Calculated properties

formula  case  functional  result
substitutional Ir impurity at a lattice site 2.3 Å beneath the (111) surface of Pt  -  rev-vdW-DF2  signed vertical distance of Ir above the clean slab's top atoms -2.30 Å; Ir offset from the lattice site 0.01 Å; d_min(Ir–Pt) 2.77 Å; Bader net atomic charge Q(Ir) 0.20 e; maximum displacement of the host atoms 0.03 Å
substitutional Ir impurity at a lattice site 5.2 Å beneath the (110) surface of Rh  -  rev-vdW-DF2  signed vertical distance of Ir above the clean slab's top atoms -5.22 Å; Ir offset from the lattice site 0.01 Å; d_min(Ir–Rh) 2.64 Å; Bader net atomic charge Q(Ir) -0.10 e; maximum displacement of the host atoms 0.01 Å
substitutional Ir at the Si site 2.6 Å below the Si-terminated (011) surface of MnP-type RhSi  b < a < c setting  rev-vdW-DF2  signed vertical distance of Ir above the clean slab's top atoms -2.33 Å; Ir offset from the lattice site 0.32 Å; d_min(Ir–Si) 2.40 Å; d_min(Ir–Rh) 2.60 Å; Bader net atomic charge Q(Ir) -0.66 e; maximum displacement of the host atoms 0.54 Å
Ir in place of one Pd atom 1.9 Å below the Pd(100) surface  -  rev-vdW-DF2  signed vertical distance of Ir above the clean slab's top atoms -1.93 Å; Ir offset from the lattice site 0.00 Å; d_min(Ir–Pd) 2.72 Å; Bader net atomic charge Q(Ir) 0.05 e; maximum displacement of the host atoms 0.03 Å